{"formula": "an O vacancy with added S near the interface of amorphous HfO2 on amorphous InGa3Zn2O8", "case": "0.7 Å into the amorphous InGa3Zn2O8 from interface 1", "xc": "DFT-HSE06", "remark": "one site in one model; a metastable level; the glass itself may hold the carrier; includes a wider rearrangement of the stack; this method missed its lab check", "defect level (+5/+4) above EV of a-InGa3Zn2O8 [eV]": 1.97}
{"formula": "C_O-H complex near the a-Al2O3/a-InGa3Zn2O8 interface", "case": "5.9 Å into the a-InGa3Zn2O8 from interface 1", "xc": "HISS", "remark": "one site in one model; one charge is only metastable; the passivant doesn't stay bonded at the defect; includes a wider rearrangement of the stack; an unsure charge correction; the same calculation in HSE06 missed its lab check", "defect level (+5/+4) above EV of a-InGa3Zn2O8 [eV]": 6.77}